Within DFT-r2SCAN, Pd8Si (Pmmn) is found to have a volume of 15.1 Å³/atom.
Within r2SCAN+rVV10, Hg2ZnS3 (Pc) is found to have a volume of 22.6 Å³/atom.